DLPNO-CCSD(T)/CBS//B3LYP-D4 plus ωB97M-V/SMD solvation gives the aqueous cleavage of the Si-O bond of Si(CH3)(OH)2-OH (a cluster model of a low-k organosilicate) by water (3 further explicit waters, in pure water, an alternative to the lowest path found, associative path) (remark: this method missed its lab check) an overall free-energy barrier ΔG‡ (25 °C, largest climb from the reactants or any earlier minimum) of 125.9 kJ/mol.
ωB97M-V/SMD//B3LYP-D4 predicts that HO2⁻ (O-O intact) cleavage of the Ti-N bond of Ti(OH)3-NHTi(OH)3 in aqueous solution, a cluster model of the oxidised surface of Ti nitride (plus 3 explicit H2O, etchant conc. 1 M, route beginning with attachment of the incoming group to the metal) (remark: this method missed its lab check; the metal has fewer neighbors than in many solids, so may react far more easily than its film; the metal may hold too few waters; ωB97M-V's barriers on metals are below measured ones; forms with a further bridge, which can be much lower, were left out) has an overall free-energy barrier ΔG‡ (25 °C, largest climb from the reactants or any earlier minimum) of 24.7 kJ/mol and a log10 of the Eyring rate constant per bond (s⁻¹) at 25 °C and 1 M etchant of 8.5.
r2SCAN-D4/SMD//B3LYP-D4 gives the aqueous reaction of the HF2⁻ ion with Y(OH)2(H2O)–OSi(OH)3 (a molecular model of yttrium silicate) to cleave the Y–O linkage (plus 3 explicit H2O, etchant conc. 1 M, route beginning with attachment of the incoming group to the metal) (remark: this method missed its lab check; the metal has fewer neighbors than in many solids, so may react far more easily than its film; the metal may hold too few waters; ωB97M-V's barriers on metals are below measured ones; forms with a further bridge, which can be much lower, were left out) an overall free-energy barrier ΔG‡ (25 °C, largest climb from the reactants or any earlier minimum) of 28.9 kJ/mol and a log10 of the Eyring rate constant per bond (s⁻¹) at 25 °C and 1 M etchant of 7.7.
PBE0-D3(BJ)/SMD//B3LYP-D4 predicts that Ga-Sb bond breaking by HF(aq) in GaSb modeled as a Ga(OH)2(H2O)-SbH2 cluster (alternative path (not the lowest found) with the incoming ligand adding to the metal first, 3 extra explicit waters, 1 M etchant) (remark: this method missed its lab check; the metal has fewer neighbors than in many solids, so may react far more easily than its film; the metal may hold too few waters; ωB97M-V's barriers on metals are below measured ones) has an overall free-energy barrier ΔG‡ (25 °C, largest climb from the reactants or any earlier minimum) of 101.6 kJ/mol.